DFT results

When Y3Ga5O12 (Ia-3d) is measured, the refractive index is 1.93 (single crystal, at 633 nm) and the electronic permittivity is 3.72 (garnet). r2SCAN shifted to the HSE06 gap gives Y$_3$Ga$_5$O$_{12}$ in Ia$\bar{3}$d, no. 230 a long-wavelength refractive index of 1.89, a high-frequency relative permittivity of 3.57, a real part of the complex refractive index at 589 nm of 1.92, an Abbe number (ν$_d$) of 49, a direct optical absorption onset E$_{onset}$ at 1 μm⁻¹ of 5.36 eV and a calculated absorption edge offset above E$_g$ of 0.01 eV.